Q: What does PET-OMat-S (machine-learned potential) give for the (010) surface of TaWMo (Fmm2) (4.6 Å film)?
A: The specific surface energy is 2.7 J/m^2.

Task: estimate the r2SCAN meta-GGA result for the (001) facet of orthorhombic V2NbTa2C5 (Immm) (film thickness 7.7 Å).
Answer: DOS within ~0.2 eV of E_F 0.483 states/eV per atom